{"formula": "surface reaction CNC(CH3)NC* + O* ⟶ CNC(CH2)NC* + OH* on the Ru(0001) slab", "xc": "harmonic transition-state theory on optB88-vdW//rev-vdW-DF2", "remark": "the same calculation in rev-vdW-DF2 missed its lab check on barriers", "base-10 logarithm of the per-site forward rate constant in s⁻¹ at 200 °C and unit coverages": -3.2, "base-10 logarithm of the per-site forward rate constant in s⁻¹ at 300 °C and unit coverages": -0.6, "base-10 logarithm of the per-site forward rate constant in s⁻¹ at 400 °C and unit coverages": 1.2, "log10 of the reverse rate constant in s⁻¹ at 300 °C, per site at unit coverages": 8.6}
{"formula": "[Fe(H2O)6]³⁺(aq) + C6H4NO2⁻(aq) ⇌ [Fe(C6H4NO2)(H2O)4]²⁺(aq) + 2 H2O", "case": "ligand, in any protonation state: picolinate", "xc": "PBE0-D3(BJ)/SMD//B3LYP-D4 with no outer waters", "remark": "the same calculation in ωB97M-V/SMD missed its lab check; the method's mean absolute error on like measurements is 8.8 log units", "log10 K_assoc at T = 25 °C": 21.2}
{"formula": "amorphous In-Ga-Zn-O (In:Ga:Zn = 4:2:3)", "case": "O atom (bonded to 3 Zn; to 1 Ga and 3 Zn without the defect; 3.91 Å from the defect) at interstitial H (charge -1; as a hydroxyl; nearest metals Zn at 2.4 Å, Zn at 2.6 Å, Ga at 2.7 Å, In at 2.8 Å and In at 2.8 Å)", "xc": "HSE06 on r²SCAN geometries", "remark": "such values missed their lab check; a learned potential made the glass; metals trap two of the electrons, and in HSE06 such forms are almost never as stable as charge +1", "¹⁷O quadrupole coupling constant (C_Q) [MHz]": 4.18}
{"formula": "ZrO2 + 3.12 at.% In + 3.12 at.% Ta (cation basis), orthorhombic Pbca, antipolar", "case": "stress-free, one quasi-random Zr30InTaO64 cell", "xc": "r²SCAN", "remark": "not checked against measurements", "shortest pseudocubic lattice parameter [Å]": 5.042, "median of the three pseudocubic lattice parameters [Å]": 5.096, "longest pseudocubic lattice parameter [Å]": 5.265}